Computed values

Within OFR2, ScSb [P63/mmc] is found to have a density of states within about 0.2 eV of the Fermi level of 0.182 states/eV per atom.
The (110) surface of MnFeS3 [P21/m] (11.2 Å film) was studied in DFT (r2SCAN), where its density of states within about 0.2 eV of the Fermi level equals 0.249 states/eV per atom, its spin polarisation near the Fermi level equals 81.57 % and its largest spin moment on one atom equals 3.950 μB.
a NbW3(110) slab [Fm-3m, No. 225] (6.7 Å film) was studied in WC, where its density of states within about 0.2 eV of the Fermi level equals 1.051 states/eV per atom.
Within DFT (PBEsol), ZrAg4 [Immm, No. 71] is found to have a density of states within about 0.2 eV of the Fermi level of 0.442 states/eV per atom.